Formula, Case, Method, Remark, Initial-state Ga 1s binding-energy shift (relative to its element's mean in the defect-free film) [eV], Initial-state Ga 1s binding-energy shift (relative to the same atom without the defect) [eV]
InGaZnO₄ in the amorphous state, "Ga atom (bonded to 5 O; 3.64 Å from the defect) at interstitial H (charge +1; as a hydroxyl; nearest metals Ga at 2.6 Å, In at 2.6 Å, Zn at 2.6 Å, Zn at 2.9 Å and Ga at 3.2 Å)", r²SCAN, "not checked against measurements; a learned potential made the glass; includes a lasting rearrangement of the glass; without the cell's charged background, about 0.2 eV higher per unit of positive charge; with the core hole its sign may differ", -0.23, -0.14